hydroxylated α-Al2O3(0001), with 15.3 bridging OH per nm², reaction O-H* + Cu(acac)2 → O-Cu(acac)* + Hacac (first ligand exchange), 1.37 nm² cell | r2SCAN+rVV10 | zero-point correction to the adsorption energy before reaction 0.00 eV | zero-point correction to the reaction energy (from the separated reactants to the separated products) -0.01 eV
β-Si₃N₄(0001) surface with 6.0 NH₂/nm² and 6.0 NH/nm², reaction N-H* + FeCp2 → N-Fe(C5H5)* + CpH (first ligand exchange), surface cell area 1.50 nm² | r2SCAN+rVV10 | zero-point correction to the adsorption energy before reaction 0.02 eV | zero-point correction to the reaction energy (from the separated reactants to the separated products) -0.12 eV
amorphous InGaZnO₄ with a surface OH density of 6.9 nm⁻², reaction O-H* + InCp → O-In* + CpH (first ligand exchange), 1.16 nm² surface cell | r2SCAN+rVV10 (remark: a ligand has slipped in that state; one patch of a glass that a learned potential made) | zero-point correction to the adsorption energy before reaction 0.02 eV
W(110), with half a layer of O in threefold hollows (2×1), reaction AlMe3 → AlMe2* + Me* (dissociative adsorption), 1.13 nm² cell | r2SCAN+rVV10 (remark: a more strongly bound state lies off this path) | zero-point correction to the adsorption energy before reaction 0.03 eV
clean AlSb(110), reaction GaCl3(g) → GaCl2* + Cl* (dissociative adsorption; GaCl2 goes to the Sb atom and Cl to the Al atom) at two bonded surface atoms (bare Al and bare Sb), 1.61 nm² cell | r2SCAN+rVV10 | zero-point correction to the adsorption energy before reaction 0.03 eV
bare GaAs(110), reaction InMe3 → InMe2* + Me* (dissociative adsorption), 1.35 nm² cell | r2SCAN+rVV10 | zero-point correction to the adsorption energy before reaction 0.04 eV | zero-point correction to the reaction energy (from the separated reactants to the product) 0.07 eV
low-cristobalite SiO₂(101) with 4.9 single silanol groups per square nanometre, reaction O-Sb(NMe2)2* + H2O → O-Sb(NMe2)(OH)* + HNMe2 (co-reactant's ligand exchange; following O-H* + Sb(NMe2)3 → O-Sb(NMe2)2* + HNMe2; the grafted Sb is bonded to one O of the surface), surface cell area 1.63 nm² | r2SCAN+rVV10 | zero-point correction to the adsorption energy before reaction 0.11 eV
Si(100)-(2×1), with one H on each dimer atom, etch step (*Si)2SiI2 + I(g) → (*Si)SiI3 + *Si• (I• breaking the Si-Si back bond; once the site has reacted with 1 HI), 1.18 nm² cell | r2SCAN+rVV10 (remark: without the halogen atom's spin-orbit coupling) | zero-point correction to the adsorption energy before reaction 0.01 eV
H-covered InN(0001̄) surface, reaction GeH4(g) + H* → GeH3* + H2(g) (exchange with a surface group; the molecule's H atom bonds to the surface group's H atom, and the rest of the molecule stays on the surface) at a surface N atom, H on 3 of every 4 surface atoms, 1.30 nm² slab cell | r2SCAN+rVV10 | zero-point correction to the adsorption energy before reaction 0.03 eV | zero-point correction to the reaction energy (from the separated reactants to the separated products) -0.19 eV
α-AlF3(01-12) at its sixfold site, ligand transfer F* + SOCl2 → Cl* + SOFCl, which hands Cl to a top Al atom (originally bonded to 6 F), 1.92 nm² cell | r2SCAN+rVV10 | zero-point correction to the adsorption energy before reaction 0.05 eV | zero-point correction to the reaction energy (from the separated reactants to the separated products) 0.00 eV
clean GaAs (110) facet, reaction Ga(CH3)3(g) → Ga(CH3)2* + CH3* (dissociative adsorption; Ga(CH3)2 goes to the P atom and CH3 to the Ga atom) at two bonded surface atoms (bare Ga and bare P), surface cell area 1.35 nm² | r2SCAN+rVV10 | zero-point correction to the adsorption energy before reaction 0.04 eV | zero-point correction to the reaction energy (from the separated reactants to the product) 0.06 eV
clean GaN (101̄0) facet, reaction CBr4(g) → CBr3* + Br* (dissociative adsorption; CBr3 goes to the Ga atom and Br to the N atom) at two bonded surface atoms (bare Ga and bare N), surface cell area 1.32 nm² | r2SCAN+rVV10 | zero-point correction to the adsorption energy before reaction 0.01 eV | zero-point correction to the reaction energy (from the separated reactants to the product) 0.00 eV